First-principles data

## InAl₅P₂Bi₃As (space group P1)
PBEsol results
mean interatomic distance between arsenic and its 4 nearest neighbouring atoms: 2.521 Å

## Ag₃ScAsPO₈ (space group Cm)
HSE06 results
remark: doubtful: two programs disagree under PBEsol
mean interatomic distance between arsenic and its 4 nearest neighbouring atoms: 1.691 Å

## ordered In₀.₆Ga₀.₄As₀.₁P₀.₅Sb₀.₄ (space group C2)
r²SCAN results
mean interatomic distance between arsenic and its 4 nearest neighbouring atoms: 2.634 Å
mean interatomic distance between phosphorus and its 4 nearest neighbouring atoms: 2.530 Å

## ordered AlAs₀.₆P₀.₂Sb₀.₂ (space group Cm)
r²SCAN results
mean interatomic distance between arsenic and its 4 nearest neighbouring atoms: 2.467 Å
mean interatomic distance between phosphorus and its 4 nearest neighbouring atoms: 2.400 Å

## FeSi₄As₂P₂ (space group P1)
HSE06 results
mean interatomic distance between arsenic and its 4 nearest neighbouring atoms: 2.372 Å

## ordered W₀.₂₅Mo₀.₇₅P₁.₅Sb₀.₂₅As₀.₂₅ (space group Cm)
r²SCAN results
mean interatomic distance between arsenic and its 4 nearest neighbouring atoms: 2.507 Å
mean interatomic distance between antimony and its 4 nearest neighbouring atoms: 2.632 Å

## ordered ZnGeSb₀.₅As₁.₅ (space group C2)
PBEsol results
mean interatomic distance between arsenic and its 4 nearest neighbouring atoms: 2.455 Å
mean interatomic distance between antimony and its 4 nearest neighbouring atoms: 2.606 Å

## ordered AgGe₂As₂.₅P₀.₅ (space group P1)
r²SCAN results
mean interatomic distance between arsenic and its 4 nearest neighbouring atoms: 2.495 Å

## ordered Ga₀.₈Al₀.₂As₀.₁P₀.₁Sb₀.₈ (space group Cm)
r²SCAN results
mean interatomic distance between arsenic and its 4 nearest neighbouring atoms: 2.556 Å
mean interatomic distance between phosphorus and its 4 nearest neighbouring atoms: 2.487 Å

## ordered In₀.₂₅Al₀.₇₅As₀.₇₅P₀.₂₅ (space group Pm)
r²SCAN results
mean interatomic distance between arsenic and its 4 nearest neighbouring atoms: 2.498 Å
mean interatomic distance between phosphorus and its 4 nearest neighbouring atoms: 2.434 Å

## AlIn₂PSbAs (space group Pm)
r²SCAN results
mean interatomic distance between arsenic and its 4 nearest neighbouring atoms: 2.618 Å
mean interatomic distance between antimony and its 4 nearest neighbouring atoms: 2.737 Å

## Ga5Al2N5As2 (space group Cm)
r²SCAN results
mean interatomic distance between arsenic and its 4 nearest neighbouring atoms: 2.352 Å

## Al₂Ga₄As₅P (space group C222)
PBEsol results
mean interatomic distance between arsenic and its 4 nearest neighbouring atoms: 2.449 Å

## ordered In₀.₂₅Ga₀.₇₅As₀.₁₂₅P₀.₁₂₅Sb₀.₇₅ (space group Imm2)
HSE06 results
mean interatomic distance between arsenic and its 4 nearest neighbouring atoms: 2.571 Å

## Zn3AsPO8 (space group P1)
r²SCAN results
mean interatomic distance between arsenic and its 4 nearest neighbouring atoms: 1.703 Å

## InGa4AlAs3N3 (space group P1)
r²SCAN results
mean interatomic distance between arsenic and its 4 nearest neighbouring atoms: 2.471 Å

## ordered In₀.₂₅Ga₀.₇₅As₀.₁₂₅P₀.₃₇₅Sb₀.₅ (space group Fmm2)
HSE06 results
mean interatomic distance between arsenic and its 4 nearest neighbouring atoms: 2.573 Å

## BiMg₂Ba₂AsH₂ (space group P2₁/m)
r²SCAN results
mean interatomic distance between arsenic and its 4 nearest neighbouring atoms: 2.707 Å